Simulation summary

rhombohedral Bi7Ge6InO24 in R3, no. 146 was studied in HSE06 with spin-orbit coupling, where its excess of the least direct gap over the band gap by HSE06 with spin-orbit coupling equals 0.17 eV and its narrowing of HSE06's band gap by spin-orbit coupling equals 0.21 eV.

Within DFT (r2SCAN), the (130) surface of Rb2MnTe2 in Ibam is found to have a surface energy of 0.19 J/m².

an α-Na2O3Pt(101) slab in C2/c, no. 15 was studied in DFT (r2SCAN), where its surface energy equals 1.15 J/m².

cubic CoNiV6 in Pm-3, no. 200 was studied in DFT (r2SCAN), where its volume equals 12.4 Å³ per atom.